DFT results

bare GaN(11$\bar{2}$0), reaction GaCl3(g) → GaCl2* + Cl* (dissociative adsorption; GaCl2 goes to the Ga atom and Cl to the N atom) at two bonded surface atoms (bare Ga and bare N), A = 1.14 nm² per surface cell by transition-state theory on RPBE//r2SCAN+rVV10 (remark: r2SCAN+rVV10 missed its lab check on barriers; a lower path may exist; its electronic state is in doubt) => base-10 logarithm of the per-site rate (s⁻¹, per free site) of barrier crossing from the gas at 1 Torr and 900 °C -5.9, base-10 logarithm of the per-site rate (s⁻¹, per free site) of barrier crossing from the gas at 1 Torr and 1100 °C -4.8, log10(k/s⁻¹) from the adsorbed state at 700 °C -2.9, log10(k/s⁻¹) from the adsorbed state at 900 °C -0.1, log10(k/s⁻¹) from the adsorbed state at 1100 °C 1.9
gas-phase dissociative electron attachment e⁻ + IrCp(CNMe) → Ir(CNMe) + Cp⁻, CNMe: methyl isocyanide by ωB97M-V//ωB97X-D3(BJ) (remark: not checked against measurements; a ground state's spin is unsure) => thermochemical threshold at 0 K 1.38 eV
reaction RuO(EtCp)* → RuO* + (EtCp)* on Ru(10-15) by rev-vdW-DF2 (remark: the barrier may be too low, as DFT didn't follow the whole path) => transition-state Ru–C bond length for the bond being broken 2.59 Å, magnitude of the TS imaginary frequency with the slab atoms held fixed 60 cm⁻¹, net atomic Bader charges summed over the adsorbate in the transition state -0.93 e, ZPE correction to E$_{a}$,fwd 0.05 eV
amorphous InGaZnO$_{4}$ generated with a cooling rate of 3 K/ps, Ga atom (neighbours O at 1.83, 1.83, 1.83 and 1.92 Å; nearest metal In at 2.93 Å), pristine structure from quench run 7 by r2SCAN meta-GGA (remark: not checked against measurements; a learned potential made the glass) => ΔE$_{B}$(Ga 1s, initial state) with respect to the pristine-film Ga average 0.35 eV